With r2SCAN, we obtain for orthorhombic Pb₃Co₂Fe (space group Pmma) a shear modulus μ of 31 GPa and an E-modulus of 82 GPa.
With r2SCAN, we obtain for monoclinic Ti₄LiO₈ (space group Cm) a volume per atom of 11.3 Å³ per atom.
With r2SCAN+rVV10, we obtain for monoclinic TcIn₃₁Te₁₆Se₃₂ (space group Cm) a ΔEf of -0.54 eV atom⁻¹.
With r2SCAN, we obtain for MAX-phase GaTa₂C (no spin) a volume per atom of 14.2 Å³ per atom.
With G0W0 from r2SCAN (with r2SCAN's spin-orbit coupling added), we obtain for trirutile-type Ta₂MgO₆ a calculated minimum direct band gap (G0W0+SOC) of 4.85 eV and a smallest vertical gap minus band gap by single-shot GW including spin-orbit effects of 0.05 eV.
Calculations on spinel Al₅LiO₈ with r2SCAN yield a shear modulus μ of 133 GPa and an E-modulus of 331 GPa.
With r2SCAN, we obtain for the (103) surface of tetragonal Al₂Au₂La (space group P4/nmm) a surface energy of 1.19 J m⁻².
With PBEsol, we obtain for tetragonal In₃IrSc₄ (space group P4/mmm) a volumetric mass density of 7.34 g/cm^3, an energy above the lowest-energy combination of other phases of 5 meV atom⁻¹ and a Fermi-level density of states of 0.61 per eV per atom.
Calculations on the (010) surface of orthorhombic Pd₂Sr₃P₃ (space group Cmcm) with RPBE yield a H adsorption energy (RPBE) of -0.308 eV, a *CO adsorption energy ΔE from RPBE of -0.77 eV and a ΔE(*H) − ΔE(*CO) (GGA-RPBE) of 0.46 eV.
With the study of a defect (r2SCAN, against HSE06's band edges), we obtain for Au on Ag's site in Ag2CdSiS4 (space group Pmn21) a defect formation energy E_f (EF at midgap, most favorable chemical potentials) of 0.36 eV.
Calculations on hexagonal NiTaB (space group P-62m) with r2SCAN yield a volume per atom of 10.9 Å³ per atom.
With r2SCAN, we obtain for the (332) surface of tetragonal AlNiTa₄ (space group P4/mcc) (no spin) a surface energy of 2.75 J m⁻².
Calculations on the (111) surface of cubic Al₃₁Au (space group Pm-3m) with r2SCAN yield a surface energy of 0.91 J m⁻².
Calculations on AuCu3-type Sn₃Gd with r2SCAN yield a volumetric mass density of 8.19 g/cm^3, an energy above the lowest-energy combination of other phases of 46 meV atom⁻¹, an E_coh per atom of 3.87 eV atom⁻¹ and a Fermi-level density of states of 0.58 per eV per atom.
With r2SCAN+D4, we obtain for Al2Te3 (space group R-3m) an exfoliation energy per unit area of 14.7 meV/Å² and an exfoliation energy excluding the vdW contribution of 3.52 meV/Å².
With r2SCAN, we obtain for orthorhombic Ga₆Ba₅O₁₄ (space group Cmc2₁) a volumetric mass density of 5.45 g/cm^3, an energy above the lowest-energy combination of other phases of 42 meV atom⁻¹ and an E_coh per atom of 5.18 eV atom⁻¹.
Calculations on monoclinic RuAsTe (space group P2₁/c) with r2SCANh yield a magnetic moment per atom of 0.00 μB/atom.
With r2SCAN, we obtain for a dilute Sb solute in Zr2Co3Ga (space group P63/mmc) a dissolution energy of antimony of -0.63 eV, a ΔH_sol(Sb) at saturation of 1.03 eV and a volume change per Sb solute atom of 7.7 Å³.
With r2SCAN, we obtain for tetragonal GaCo₈ (space group I4/mmm) a volume per atom of 11.1 Å³ per atom.
With r2SCAN+rVV10, we obtain for the (110) surface of Hf3V3N (space group Fd-3m) a surface energy of 2.56 J m⁻².
With HSE06, we obtain for beta-VAgO₃ (space group Cm) a calculated direct band gap of 2.87 eV.
Calculations on monoclinic CdLiKO₂ (space group C2/m) with HSE06 yield a calculated bandgap of 2.80 eV.
With HSE06, we obtain for tetragonal Al₂SiTe (space group I-42d) a calculated direct band gap of 1.57 eV and a calculated SOC-corrected band gap of 1.44 eV.
With HSE06, as a correction to r2SCAN+rVV10, we obtain for the (101) surface of chalcopyrite AlLiTe₂ (remark: from the mean of two faces 0.9 eV apart; about 0.3 eV more on a face of like energy) an ionization energy (HSE06) of 5.85 eV and an electron affinity χ calculated with HSE06 of 2.77 eV.
With G0W0 from r2SCAN, before the exciton, we obtain for rhombohedral ScHo₃O₆ (space group R-3) (remark: 4f levels left out) a calculated G0W0 band gap without excitonic effects of 6.71 eV.
Calculations on monoclinic GaNaGeS₄ (space group P2₁/c) with r2SCAN+rVV10 yield a calculated bandgap of 2.87 eV.
Calculations on rhombohedral InSbSi₂Te₆ (space group R3) with r2SCAN+rVV10 yield a shear modulus μ of 14 GPa and an E-modulus of 36 GPa.
Calculations on the (0001) surface of hexagonal Zn₃Ag₂Y (space group P6/mmm) with r2SCAN (remark: on the YAg2 side of (0001), next to Ag and Y) yield a r2SCAN energy of CH₄ fragments coadsorbed on neighboring sites of 0.48 eV.
Calculations on the (21-30) surface of hexagonal Al₃PdSc₃Ge₂ (space group P-62m) with r2SCAN+rVV10 yield a surface energy of 1.54 J m⁻².
Calculations on triclinic SrSe₂O₅ (space group P-1) with r2SCAN yield a shear modulus μ of 19 GPa and an E-modulus of 49 GPa.
Calculations on the (031) surface of orthorhombic OsMo₂B₂ (space group Pnnm) with r2SCAN yield a surface energy of 2.79 J m⁻².
Calculations on MgCdGe2P4 (space group I-4) with HSE06 yield a ΔEf of -0.28 eV atom⁻¹.